| crystal | symmetry | system | theory | remark | result |
|---|---|---|---|---|---|
| interstitial Co in amorphous Al₃O₃N | - | charge +1, Fermi level at mid-gap, mean over cells' lowest sites | DFT-r2SCAN | not checked against measurements; a learned potential made the glass | E_sol vs. bulk Co 1.63 eV; solution energy relative to an isolated Co atom -3.00 eV |
| TaN | P-62m | Ti on Ta's site, the lowest of the inequivalent sites | PBEsol on r2SCAN geometries | not checked against measurements; may not be converged with the cell's size | heat of solution of titanium (references: bulk Ti and bulk Ta) -1.39 eV |
| an extra Be atom in amorphous Ir45Ta55 | - | relaxed from the largest voids, mean over sites | DFT-r2SCAN | not checked against measurements; a learned potential made the glass | E_sol vs. bulk Be -0.77 eV; insertion energy at the transition state of the easiest hop, with respect to bulk Be 0.58 eV |
| AuAl₂ | #225 | Zn incorporated on the Al sublattice, rich limits set by the pure elements or spontaneous vacancies, ignoring other compounds | RPBE on r2SCAN geometries | not checked against measurements | defect formation energy of dissolved Zn, Au-rich chemical potentials, bulk Zn reference -0.28 eV; defect formation energy of dissolved Zn, Al-rich chemical potentials, bulk Zn reference 0.35 eV |
| an extra Au atom in amorphous SiO2 | - | charge +1, Fermi level at mid-gap, mean over cells' lowest sites | r2SCAN+rVV10 on r2SCAN geometries | not checked against measurements; a learned potential made the glass | E_sol vs. bulk Au 3.02 eV; solution energy relative to an isolated Au atom -0.80 eV |
| Zr | #194 | interstitial B, most stable site, B next to 6 Zr, B taken from B2H6 with release of H2 | PBEsol on rescaled r2SCAN geometries | the same calculation in r2SCAN missed its lab check on heats of solution | E_sol (no ZPE) -0.39 eV; energy of solution corrected for zero-point vibrations using r2SCAN frequencies -0.73 eV |
| Ta₄N₅ | #87 | Zn incorporated on the Ta sublattice | optB86b-vdW on r2SCAN geometries | not checked against measurements | heat of solution of zinc (references: bulk Zn and bulk Ta) 3.09 eV |
| W₂C | #162 | Be incorporated on the W sublattice | DFT-r2SCAN | not checked against measurements | heat of solution of beryllium (references: bulk Be and bulk W) 0.71 eV |
| interstitial In in amorphous W₆₄B₂₀N₁₆ | - | relaxed from the largest voids, mean over sites | RPBE on r2SCAN geometries | not checked against measurements; a learned potential made the glass | E_sol vs. bulk In 2.44 eV |
| RhSi | #62 | Li incorporated on the Si sublattice, rich limits set by the pure elements or spontaneous vacancies, ignoring other compounds | optB86b-vdW on r2SCAN geometries | not checked against measurements | defect formation energy of dissolved Li, Rh-rich chemical potentials, bulk Li reference 0.01 eV; defect formation energy of dissolved Li, Si-rich chemical potentials, bulk Li reference 1.58 eV |
| Pd₂Si | #189 | Zn incorporated on the Si sublattice, the lowest of the inequivalent sites | DFT-r2SCAN | not checked against measurements | heat of solution of zinc (references: bulk Zn and bulk Si) 0.45 eV |
| densified glassy SiO₂ with a single Rh interstitial | - | charge +1, Fermi level at mid-gap, mean over cells' lowest sites | DD-PBE0 on r2SCAN geometries | not checked against measurements; the glass is a bond-switching model | solution energy relative to an isolated Rh atom -2.09 eV |
| amorphous TiSi2O6 | - | one CO2 molecule, at one cell's lowest site, centred 2.92 Å from the nearest atom of the undisturbed glass, closest contact O to O 2.80 Å | rev-vdW-DF2 on r2SCAN+rVV10 geometries | not checked against measurements; a learned potential made the glass; for the intact gas, which may also react with the glass | E(host + dissolved gas) − E(host) − E(free gas) -0.33 eV |
| MoN | #62 | P bound to the N vacancy, P next to 6 Mo and 6 N, including the vacancy's formation, P taken from P2 gas, removed N referred to the pure element | RPBE on rescaled r2SCAN geometries | not checked against measurements; the defect's cell may have distorted, which slightly raises its energy | E_sol (no ZPE) 1.10 eV; energy of solution corrected for zero-point vibrations using r2SCAN frequencies 1.16 eV |
| Ti₂AlC | #194 | P bound to the C vacancy, P next to 6 Ti, including the vacancy's formation, P taken from PH3 with release of H2, removed C referred to the pure element | r2SCAN+rVV10 on rescaled r2SCAN geometries | not checked against measurements | E_sol (no ZPE) 1.01 eV; energy of solution corrected for zero-point vibrations using r2SCAN frequencies 0.85 eV |
| RhAl | #221 | Ge incorporated on the Al sublattice, rich limits set by the pure elements or spontaneous vacancies, ignoring other compounds | DFT-r2SCAN | not checked against measurements | defect formation energy of dissolved Ge, Rh-rich chemical potentials, bulk Ge reference -0.14 eV; defect formation energy of dissolved Ge, Al-rich chemical potentials, bulk Ge reference 1.64 eV |
| RuSi | Pm-3m | Ta on Ru's site, rich limits set by the pure elements or spontaneous vacancies, ignoring other compounds | RPBE on r2SCAN geometries | not checked against measurements | defect formation energy of dissolved Ta, Ru-rich chemical potentials, bulk Ta reference 1.04 eV; defect formation energy of dissolved Ta, Si-rich chemical potentials, bulk Ta reference 0.57 eV |
| interstitial Ag in amorphous Ta₂O₅ | - | charge +2, Fermi level at mid-gap, mean over cells' lowest sites | DD-PBE0 on r2SCAN geometries | not checked against measurements; a learned potential made the glass | solution energy relative to an isolated Ag atom -0.93 eV |
| V₂AlC | #194 | interstitial In | optB86b-vdW on r2SCAN geometries | not checked against measurements; it pushes an atom of Al off its site | E_sol(In) vs. bulk In 4.21 eV |
| V2N | P-31m | O trapped at a vacancy of N, the lowest of the inequivalent N sites, O next to 6 V, including the vacancy's formation, O taken from O2 gas, removed N referred to the pure element | DFT-r2SCAN | not checked against measurements | E_sol (no ZPE) -0.82 eV; ZPE-corrected solution energy -0.78 eV |
| NbB₂ | #191 | Ga incorporated on the B sublattice | optB86b-vdW on r2SCAN geometries | not checked against measurements | heat of solution of gallium (references: bulk Ga and bulk B) 3.56 eV |
| interstitial Ti in amorphous Si₄O₅N₂ | - | charge +3, Fermi level at mid-gap, mean over cells' lowest sites | HSE06 on r2SCAN geometries | not checked against measurements; a learned potential made the glass | solution energy relative to an isolated Ti atom -1.14 eV |
| TaSi₂ | #180 | interstitial Sb | DFT-r2SCAN | not checked against measurements; it pushes an atom of Si off its site | E_sol(Sb) vs. bulk Sb 5.88 eV |
| VN | P-6m2 | interstitial Ir | optB86b-vdW on r2SCAN geometries | not checked against measurements; it pushes an atom of N off its site | E_sol(Ir) vs. bulk Ir 13.20 eV |